Simulation summary

Task: estimate the r²SCAN+D3(BJ) result for Mg$_{2}$BrI$_{3}$ in Pm (uniaxial strain ∥ [010]: +1.5%).
Answer: strain energy 1.037 meV atom⁻¹ and uniaxial stress σ (positive in tension) 0.668 GPa

Q: What does rev-vdW-DF2 give for MgB$_{2}$GeN$_{4}$ in I$\bar{4}$2m (uniaxial [100] strain of +2.4%, laterally clamped)?
A: The strain energy is 4.849 meV atom⁻¹ and the uniaxial stress σ (positive in tension) is 8.055 GPa.

Task: estimate the PET-OMAD-S (machine-learned potential) result for CuAlTe$_{2}$ in R3m (uniaxial strain ∥ [1$\bar{1}$00]: +4.5%).
Answer: strain energy 9.675 meV atom⁻¹ and uniaxial stress σ (positive in tension) 2.621 GPa

Q: What does r²SCAN+D3(BJ) give for ScSeF in C2/m (+2.25% biaxial strain in the (001) plane, other dimensions held)?
A: The strain energy is 10.04 meV atom⁻¹ and the mean biaxial stress (tension positive) is 3.809 GPa.

Task: estimate the PBEsol result for MgZn$_{2}$O$_{3}$ in I$\bar{4}$m2 (under biaxial strain of -2.25% in the (110) plane).
Answer: strain energy 4.181 meV atom⁻¹ and mean biaxial stress (tension positive) -2.506 GPa

Q: What does r2SCAN give for LaAgOSe in P4/nmm (uniaxial strain ∥ [001]: -2%)?
A: The strain energy is 1.550 meV atom⁻¹ and the uniaxial stress σ (positive in tension) is -1.226 GPa.

Task: estimate the r2SCAN result for wurtzite MgSe in P6$_{3}$mc (under biaxial strain of -1.2% in the (10$\bar{1}$0) plane).
Answer: strain energy 1.753 meV atom⁻¹ and mean biaxial stress (tension positive) -0.872 GPa

Q: What does LDA give for β-Si3N4 in P63/m (-2.25% uniaxial strain along [11-20])?
A: The strain energy is 5.067 meV atom⁻¹ and the uniaxial stress σ (positive in tension) is -6.910 GPa.

Q: What does PBEsol give for Al$_{3}$B$_{2}$As$_{5}$ in R3m (under biaxial strain of -1.2% in the (10$\bar{1}$0) plane)?
A: The strain energy is 3.402 meV atom⁻¹ and the mean biaxial stress (tension positive) is -2.423 GPa.

Task: estimate the r2SCAN result for SrMg$_{2}$N$_{2}$ in P$\bar{3}$m1 (uniaxial strain ∥ [1$\bar{1}$00]: +0.75%).
Answer: strain energy 0.407 meV atom⁻¹ and uniaxial stress σ (positive in tension) 1.323 GPa

Task: estimate the SevenNet-0 (machine-learned potential) result for BaScGeF in P4/nmm (under biaxial strain of +1% in the (110) plane).
Answer: strain energy 1.263 meV atom⁻¹ and mean biaxial stress (tension positive) 0.775 GPa

Q: What does CHGNet 0.3.0+D3(BJ) (machine-learned potential) give for 3R-MoSe$_{2}$ (under biaxial strain of -1.2% in the (0001) plane)?
A: The strain energy is 4.427 meV atom⁻¹ and the mean biaxial stress (tension positive) is -2.849 GPa.

Q: What does WC give for MgCdSe$_{2}$ in P$\bar{4}$m2 (under biaxial strain of -3.6% in the (001) plane)?
A: The strain energy is 10.28 meV atom⁻¹ and the mean biaxial stress (tension positive) is -1.691 GPa.

Task: estimate the PET-OMat-S (machine-learned potential) result for ZnGeO$_{3}$ ilmenite (+3% biaxial strain in (11$\bar{2}$0), no Poisson relaxation).
Answer: strain energy 18.29 meV atom⁻¹ and mean biaxial stress (tension positive) 8.488 GPa

Task: estimate the LDA result for GeSi$_{7}$ in I$\bar{4}$2m (+3% biaxial strain in (001), no Poisson relaxation).
Answer: strain energy 23.00 meV atom⁻¹ and mean biaxial stress (tension positive) 5.773 GPa

Task: estimate the GFN1-xTB (tight binding) result for In3AlN4 in P-43m (+2% biaxial strain in the (001) plane).
Answer: strain energy 4.096 meV atom⁻¹ and mean biaxial stress (tension positive) 2.058 GPa

Q: What does SevenNet-l3i5+D3(BJ) (machine-learned potential) give for Ba$_{4}$PBiO in I4mm ([100], [001] shear strain component = +1.5%)?
A: The strain energy is -1.201 meV atom⁻¹ and the tangential stress is -0.092 GPa.

Task: estimate the PBEsol result for NaAg$_{2}$ScCl$_{6}$ in R$\bar{3}$ (uniaxial strain ∥ [1$\bar{1}$00]: -2%).
Answer: strain energy 0.774 meV atom⁻¹ and uniaxial stress σ (positive in tension) -0.525 GPa

Q: What does BEEF-vdW give for GaAl$_{3}$N$_{4}$ in R3m (+2% biaxial strain in (0001), no Poisson relaxation)?
A: The strain energy is 12.55 meV atom⁻¹ and the mean biaxial stress (tension positive) is 8.913 GPa.

Q: What does r2SCAN give for Pb$_{3}$SnS$_{4}$ in C2/m (under biaxial strain of +1.5% in the (001) plane)?
A: The strain energy is 3.939 meV atom⁻¹ and the mean biaxial stress (tension positive) is 1.587 GPa.

Q: What does r²SCAN+D3(BJ) give for Y2H2SeS3 in Pm (+1.5% uniaxial strain along [010], other dimensions held)?
A: The strain energy is 1.209 meV atom⁻¹ and the uniaxial stress σ (positive in tension) is 1.181 GPa.

Task: estimate the r2SCAN result for In$_{4}$GaAs$_{3}$Sb$_{2}$ in R3m (under biaxial strain of +1% in the (11$\bar{2}$0) plane).
Answer: strain energy 1.663 meV atom⁻¹ and mean biaxial stress (tension positive) 0.939 GPa

Task: estimate the LDA result for Cd4MgZnSe5Te in Cm (-3% biaxial strain in the (001) plane, other dimensions held).
Answer: strain energy 19.54 meV atom⁻¹ and mean biaxial stress (tension positive) -4.065 GPa

Task: estimate the PET-MAD-S 1.6 (machine-learned potential) result for Ge$_{7}$C in Amm2 (+1.6% biaxial strain in (001), no Poisson relaxation).
Answer: strain energy 5.422 meV atom⁻¹ and mean biaxial stress (tension positive) 2.632 GPa

Task: estimate the r2SCAN result for CdZnSe$_{2}$ in P$\bar{4}$m2 (+2% biaxial strain in (001), no Poisson relaxation).
Answer: strain energy 6.765 meV atom⁻¹ and mean biaxial stress (tension positive) 2.271 GPa

Q: What does PBEsol give for HgZn$_{4}$SSe$_{4}$ in R3m (under biaxial strain of -1% in the (10$\bar{1}$0) plane)?
A: The strain energy is 1.547 meV atom⁻¹ and the mean biaxial stress (tension positive) is -1.089 GPa.

Q: What does r2SCAN give for InAl$_{2}$N$_{3}$ in P3m1 (uniaxial strain ∥ [0001]: -1%)?
A: The strain energy is 1.475 meV atom⁻¹ and the uniaxial stress σ (positive in tension) is -3.722 GPa.

Task: estimate the PET-OMat-S+D3(BJ) (machine-learned potential) result for BaTiNb$_{2}$O$_{8}$ in P$\bar{3}$m1 (uniaxial strain ∥ [11$\bar{2}$0]: -1.5%).
Answer: strain energy 0.960 meV atom⁻¹ and uniaxial stress σ (positive in tension) -1.183 GPa

Q: What does r2SCAN give for Rb$_{2}$NaInI$_{4}$ in P2/m (under biaxial strain of -1.5% in the (100) plane)?
A: The strain energy is 1.002 meV atom⁻¹ and the mean biaxial stress (tension positive) is -0.244 GPa.

Task: estimate the PBEsol result for InGaZnO$_{4}$ in R3m (uniaxial strain ∥ [0001]: -2%).
Answer: strain energy 2.596 meV atom⁻¹ and uniaxial stress σ (positive in tension) -3.497 GPa

Task: estimate the r2SCAN result for HgZnSn$_{2}$Sb$_{4}$ in I$\bar{4}$ ([110], [001] shear strain component = +1.5%).
Answer: strain energy 0.657 meV atom⁻¹ and tangential stress 0.435 GPa

Task: estimate the r²SCAN+D3(BJ) result for GeAsSe in Pnna (+3% biaxial strain in (001), no Poisson relaxation) (remark: doubtful: two programs disagree under rVV10).
Answer: strain energy 14.76 meV atom⁻¹